First-principles data

* WCo<sub>3</sub>In<sub>2</sub> (space group P4/mmm, no. 123): DFT-HSE06 (remark: without LO-TO splitting) highest phonon wavenumber at q = 0 (without LO–TO splitting) 234 cm-1
* Pb<sub>6</sub>SSe<sub>5</sub> (space group C2/m, no. 12), (100) in-plane biaxial strain of -1%: DFT-PBEsol (remark: without LO-TO splitting) highest phonon wavenumber at q = 0 (without LO–TO splitting) 170 cm-1
* Be<sub>2</sub>CdZnTe<sub>4</sub> (space group P3m1, no. 156): PBEsol+U (remark: without LO-TO splitting) highest phonon wavenumber at q = 0 (without LO–TO splitting) 480 cm-1
* InAl<sub>2</sub>As<sub>3</sub> (space group Imm2, no. 44), (001) in-plane biaxial strain of -2.4%: DFT-PBEsol (remark: without LO-TO splitting) highest phonon wavenumber at q = 0 (without LO–TO splitting) 364 cm-1
* cadmium germanium diphosphide chalcopyrite: DFT-r2SCAN (remark: without LO-TO splitting) highest phonon wavenumber at q = 0 (without LO–TO splitting) 383 cm-1
* La<sub>4</sub>Sc<sub>4</sub>SeS (space group C2/m, no. 12): DFT-PBEsol (remark: without LO-TO splitting) highest phonon wavenumber at q = 0 (without LO–TO splitting) 361 cm-1
* Cu<sub>2</sub>In<sub>2</sub>Sb (space group P-3m1, no. 164): DFT-r2SCAN (remark: without LO-TO splitting) highest phonon wavenumber at q = 0 (without LO–TO splitting) 148 cm-1
* KLiBeTe<sub>2</sub> (space group P3m1, no. 156): DFT-HSE06 (remark: without LO-TO splitting) highest phonon wavenumber at q = 0 (without LO–TO splitting) 474 cm-1
* RaAuSF (space group P4/nmm, no. 129): DFT (LDA) (remark: without LO-TO splitting) highest phonon wavenumber at q = 0 (without LO–TO splitting) 280 cm-1
* NbTe<sub>2</sub>IBr (space group P-1, no. 2): rVV10 (remark: without LO-TO splitting) highest phonon wavenumber at q = 0 (without LO–TO splitting) 242 cm-1
* In<sub>5</sub>AlP<sub>4</sub>As<sub>2</sub> (space group P3m1, no. 156), (0001) in-plane biaxial strain of +1.6%: DFT-PBEsol (remark: without LO-TO splitting) highest phonon wavenumber at q = 0 (without LO–TO splitting) 416 cm-1
* YTiSe (space group P4/nmm): DFT-PBEsol (remark: without LO-TO splitting) highest phonon wavenumber at q = 0 (without LO–TO splitting) 267 cm-1